Simulation summary

NbVGe₄ (C2/m); r2SCAN; free-carrier plasma frequency 4.89 eV; Fermi velocity v_F (rms) 6.44 ×10⁵ m/s; resistivity–mean free path product (ρλ) 13.9 ×10⁻¹⁶ Ω m²; lowest plasma frequency ω_p 3.95 eV; ħω_p (max) 5.31 eV; product of resistivity and electron mean free path along the most favourable axis 12.0 ×10⁻¹⁶ Ω m²
BaFe₂S₃ (Pm); r2SCAN; net magnetization 0.00 Bohr magnetons per atom
La₂CuAg (Pmn2₁); r2SCAN; real dielectric function ε_1(633 nm) -8.3; ε_2 at 633 nm 13
Rb2BrClF8 (Immm); r2SCAN; energy spacing of the two uppermost valence bands 0.49 eV
Ba₄NiTa₁₀O₃₀ (C2); HSE06; calculated energy gap including spin-orbit interaction 3.91 eV
ZrTa₃N₆ (P2₁/m); r2SCAN; zirconium 4d occupation number per atom 2.1; band center ε_4d − E_F of occupied Zr states -4.61 eV; tantalum 5d occupation number per atom 2.7; band center ε_5d − E_F of occupied Ta states -5.58 eV; nitrogen 2p occupation number per atom 4.1; band center ε_2p − E_F of occupied N states -4.83 eV
Ca₃Cu₄Zn₄ (Immm); r2SCAN; volume-normalized absorption cross section of a small nanosphere in water (400–700 nm) 28 μm²/μm³; volume-normalized absorption cross section of a small nanosphere in water (700–1350 nm) 2.9 μm²/μm³
Mg₄RhIrSn₂ (P6̄m2); r2SCAN (remark: metallic, and in good metals electrons carry most of the heat); B/G ratio 2.08; longitudinal sound velocity 4.82 km s⁻¹; sound velocity v_T (shear mode) 2.61 km s⁻¹; v_m 2.91 km s⁻¹; Debye temperature θ_D 323 K; amorphous limit of the lattice thermal conductivity 0.78 W/m-K